DFT results

| formula | symmetry | case | method | result |
|---|---|---|---|---|
| zinc-blende boron phosphide | - | +0.75% uniaxial strain parallel to [111] | MACE-MPA-0 (machine-learned potential) | energy relative to the unstrained cell 0.668 meV/atom; uniaxial stress, positive in tension 2.462 GPa |
| indium phosphide | - | uniaxial [111] strain of -1.5%, laterally clamped | GGA-PBEsol | energy relative to the unstrained cell 2.460 meV/atom; uniaxial stress, positive in tension -1.940 GPa |
| calcium carbide | I4/mmm, #139 | (100) in-plane biaxial strain of +0.8% | PET-OMAD-S (machine-learned potential) | energy relative to the unstrained cell 1.114 meV/atom; mean in-plane stress, positive in tension 1.427 GPa |
| ordered In0.5Al0.5N | R3m, #160 | +1% biaxial strain in (0001), no Poisson relaxation | GGA-PBEsol | energy relative to the unstrained cell 2.707 meV/atom; mean in-plane stress, positive in tension 3.655 GPa |
| rock-salt lead telluride | - | (001) in-plane biaxial strain of +0.75% | GGA-PBEsol | energy relative to the unstrained cell 1.464 meV/atom; mean in-plane stress, positive in tension 0.930 GPa |
| C3Si2Ti | I-4m2, #119 | (001) in-plane biaxial strain of -0.5% | PET-OMAD-S (machine-learned potential) | energy relative to the unstrained cell 0.575 meV/atom; mean in-plane stress, positive in tension -1.653 GPa |
| copper | - | (001) in-plane biaxial strain of +1.6% | GFN1-xTB (tight binding) | energy relative to the unstrained cell 0.810 meV/atom; mean in-plane stress, positive in tension 0.539 GPa |
| BGaNP | P3m1, #156 | (0001) in-plane biaxial strain of +3.6% | GGA-PBE | energy relative to the unstrained cell 35.19 meV/atom; mean in-plane stress, positive in tension 12.01 GPa |
| ordered Sc0.5Ga0.5N | P3m1, #156 | (0001) in-plane biaxial strain of +1% | r²SCAN | energy relative to the unstrained cell 1.919 meV/atom; mean in-plane stress, positive in tension 2.413 GPa |
| barium trisulfide | P-42_1m, #113 | -3% biaxial strain in (110), no Poisson relaxation | PET-OMat-S (machine-learned potential) | energy relative to the unstrained cell 14.11 meV/atom; mean in-plane stress, positive in tension -3.137 GPa |
| CoO2Pt | R-3m, #166 | +4.5% biaxial strain in (0001), no Poisson relaxation | CHGNet 0.3.0 (machine-learned potential) | energy relative to the unstrained cell 21.07 meV/atom; mean in-plane stress, positive in tension 1.919 GPa |
| AlBP2 | P-4m2, #115 | uniaxial [100] strain of +2%, laterally clamped | PET-OMAD-S (machine-learned potential) | energy relative to the unstrained cell 3.653 meV/atom; uniaxial stress, positive in tension 3.740 GPa |
| cubic antiperovskite potassium auride oxide | - | (001) in-plane biaxial strain of -0.5% | MACE-MPA-0+D3(BJ) (machine-learned potential) | energy relative to the unstrained cell 0.241 meV/atom; mean in-plane stress, positive in tension -0.286 GPa |
| ordered Si0.5Ge0.5 | P-3m1, #164 | +3% biaxial strain in (0001), no Poisson relaxation | r²SCAN | energy relative to the unstrained cell 24.62 meV/atom; mean in-plane stress, positive in tension 5.863 GPa |
| zinc germanium nitride | R-3m, #166 | (0001) in-plane biaxial strain of -1.2% | GGA-PBEsol | energy relative to the unstrained cell 4.788 meV/atom; mean in-plane stress, positive in tension -6.670 GPa |
| ordered ZnSe0.5Te0.5 | P-4m2, #115 | (001) in-plane biaxial strain of -1.2% | GGA-PBE | energy relative to the unstrained cell 1.675 meV/atom; mean in-plane stress, positive in tension -0.844 GPa |